Calculated properties

gas-phase dissociation Sn(CH2SiMe3)Cl3⁻ → SnCl3 + CH2SiMe3⁻
functional: ωB97M-V//ωB97X-D3(BJ)
remark: not checked against measurements
E_diss at 0 K: 3.93 eV

amorphous In-Ga-Zn-O (In:Ga:Zn = 1:1:2), Zn atom (neighbours O at 2.03, 2.03, 2.07, 2.19 and 2.23 Å; H at 1.78 Å; nearest metal In at 3.13 Å; 1.78 Å from the defect) at interstitial H (charge 0; as H on metal; nearest metals Zn at 1.8 Å, Ga at 2.7 Å, Zn at 2.9 Å, In at 2.9 Å and In at 3.2 Å)
functional: LAK on r2SCAN geometries
remark: a learned potential made the glass; the structure isn't a minimum in HSE06; the isotropic part lacks core polarization; this form is never the stable one in HSE06
isotropic value of the ⁶⁷Zn hyperfine A tensor: -4.4 MHz
⁶⁷Zn HFC tensor principal value of least magnitude: -14.6 MHz
⁶⁷Zn hyperfine principal value (intermediate in magnitude): -16.2 MHz
⁶⁷Zn hyperfine principal value (largest in magnitude): 17.4 MHz

one Ca atom on free-standing pristine monolayer 1H-MoTe2
functional: r2SCAN+rVV10
remark: this method missed its lab check
maximum binding energy over all sites, relative to the free atom (positive = bound): 1.39 eV
transition-state energy for penetration relative to the free atom: 0.51 eV
energy relative to bulk Ca at its deepest site: 0.84 eV
formation energy of the pass-through transition state, referenced to bulk Ca: 2.74 eV

a-InGaZnO4 obtained at a quenching rate of 3 K ps⁻¹, O atom (bonded to 1 In and 2 Ga; 3.53 Å from the defect) at interstitial H (charge +1; as a hydroxyl; nearest metals Zn at 2.4 Å, In at 2.6 Å, In at 2.7 Å, Zn at 2.9 Å and Zn at 3.0 Å)
functional: r2SCAN
remark: not checked against measurements; a learned potential made the glass; without the cell's charged background, about 0.2 eV higher per unit of positive charge; with the core hole its sign may differ
initial-state oxygen 1s core-electron binding energy minus its mean value in the film without defects: -0.03 eV
initial-state O 1s core-level shift (CLS) from the same atom's binding energy in the pristine structure: 0.14 eV

polar orthorhombic (Pca21) HfO2 with Ce on 6.25% of the cation sites, clamped to the polar phase's (001) plane at +2% biaxial strain, in its own lowest orientation, one quasi-random Hf30Ce2O64 cell
functional: r2SCAN+rVV10
volume per cation: 34.37 Å^3
σin-plane, mean (+ tensile, − compressive): 6.3 GPa

Cu (Fm-3m), adsorbed atomic O on the (111) surface, unreconstructed, with the B step (close-packed, with a triangular microfacet), on the vicinal (332) surface with terraces 11.7 Å wide, one O per 7.6 Å of step, with O at the step, in an hcp hollow, bonded to 1 Cu of the step's edge and 2 Cu of the terrace
functional: PBEsol
height relative to the unrelaxed step edge: 1.12 Å
signed horizontal distance from the ideal, unrelaxed step edge (downhill positive): -1.38 Å
d_min(O-Cu): 1.87 Å

bare Ru(0001) vs. methylated amorphous SiO2 standing in for SiOCH, σ(Si-CH3) = 2.8 nm⁻², σ(OH) = 1.4 nm⁻², initial uptake of (1-ethyl-1,4-cyclohexadiene)(ethylbenzene)ruthenium after the inhibitor aniline (100 Pa; a layer with a one-molecule gap in each cell wherever it stays), partial pressure of the precursor: 10 Pa
functional: transition-state theory on rev-vdW-DF2//r2SCAN+rVV10 (no better than guessing on published processes)
remark: this method missed its lab check on sticking probabilities; first steps on ideal surfaces, not a film's selectivity; one patch of a glass that a learned potential made; the limits are for a further step that takes 1 s or no time; the slab may have a lower form; this approach missed its lab check on selectivity; uptake on Ru(0001) may be too high; uptake on SiOCH is rough
lower limit of log_10[R_uptake(Ru(0001))/R_uptake(SiOCH)] at 150 °C: 13.2
lower limit of log_10[R_uptake(Ru(0001))/R_uptake(SiOCH)] at 250 °C: 11.9
lower limit of log_10[R_uptake(Ru(0001))/R_uptake(SiOCH)] at 350 °C: 11.0
log10(uptake rate on Ru(0001) / uptake rate on SiOCH) at 150 °C, upper limit: 15.8
log10(uptake rate on Ru(0001) / uptake rate on SiOCH) at 250 °C, upper limit: 16.6
log10(uptake rate on Ru(0001) / uptake rate on SiOCH) at 350 °C, upper limit: 16.4

amorphous In-Ga-Zn-O (In:Ga:Zn = 3:2:1), Zn atom (bonded to 5 O; to 4 O without the defect; 3.99 Å from the defect) at an O vacancy holding one H (charge -1; as H on metal; the missing O was bonded to 2 In, 1 Ga and 1 Zn; nearest metals Ga at 2.1 Å, In at 2.1 Å, Zn at 2.4 Å, In at 2.5 Å and In at 3.6 Å)
functional: r2SCAN
remark: not checked against measurements; a learned potential made the glass; metals trap two of the electrons, and in HSE06 such forms are almost never as stable as charge +1; includes a lasting rearrangement of the glass; without the cell's charged background, about 0.2 eV higher per unit of positive charge; with the core hole its sign may differ
initial-state zinc 1s core-electron binding energy minus its mean value in the film without defects: -0.01 eV
initial-state Zn 1s core-level shift (CLS) from the same atom's binding energy in the pristine structure: -0.10 eV